gaseous SiBrI⁺ (doublet, cation of: bromoiodosilylene) was studied in ωB97X-D3(BJ), where its Hirshfeld charge on Si equals 0.51 e, its Hirshfeld charge on Br equals 0.18 e, its Hirshfeld charge on I equals 0.31 e, its Hirshfeld spin population on the Si atom equals 0.59, its Hirshfeld spin population on the Br atom equals 0.17 and its Hirshfeld spin population on the I atom equals 0.25.
gaseous SiBr3I (name: tribromoiodosilane) was studied in ωB97X-D3(BJ), where its Hirshfeld charge on Si equals 0.23 e, its Hirshfeld charge on each Br atom equals -0.07 e and its Hirshfeld charge on I equals -0.03 e.
Within ωB97X-D3(BJ), gaseous SiClI3⁺ (doublet, rearranged, cation of: chlorotriiodosilane) is found to have a Hirshfeld charge on Si of 0.25 e, a Hirshfeld charge on Cl of 0.01 e, a lowest Hirshfeld partial charge on any I atom of 0.15 e, a highest Hirshfeld charge on any I atom of 0.29 e, a Hirshfeld spin population on the Si atom of 0.01 and a Hirshfeld spin population on the Cl atom of 0.00.
gaseous SiH2(tBu) (name: (tert-butyl)dihydridosilicon) was studied in ωB97X-D3(BJ), where its Hirshfeld charge on Si equals 0.21 e, its stockholder (Hirshfeld) charge on each H atom attached solely to the central Si equals -0.08 e, its net charge on the tert-butyl ligand from Hirshfeld population analysis equals -0.04 e, its Hirshfeld spin population on the Si atom equals 0.80, its Hirshfeld spin density on each terminal H of the central Si atom equals 0.05 and its Hirshfeld spin population on the tert-butyl ligand equals 0.11.